InSbS3 [Pnma] by r2SCAN+D3(BJ)-ATM => volume 23.8 Å³/atom
Ga2InBP4 [R3m] by GFN1-xTB (tight binding) => volume 20.6 Å³/atom
Sn2As2Te5 [P-3m1], biaxially strained by +2% in the (0001) plane by r2SCAN+rVV10 => volume 30.2 Å³/atom
MnPbF6 [R-3m] by HSE06 hybrid DFT => volume 13.1 Å³/atom
α-platinum(IV) oxide [P-3m1] by r2SCAN+rVV10 => volume 11.4 Å³/atom
Au2TlNaTe2 [P-3m1] by WC => volume 27.3 Å³/atom
Mg4Au [I4/mmm] by r2SCAN meta-GGA => volume 20.5 Å³/atom
TaWS2Se2 [P-6m2] by rVV10 => volume 20.7 Å³/atom
AgLi2NaI4 [I-42m], -4.5% axial strain in the [110] direction by r2SCAN+D4 => volume 35.1 Å³/atom
Ga2Li2ScCa [P-3m1] by DFT-LDA => volume 19.3 Å³/atom
InAuYLi [F-43m] by DFT (PBEsol) => volume 19.3 Å³/atom
PtPd2ReO6 [Cmmm] by OFR2 => volume 11.3 Å³/atom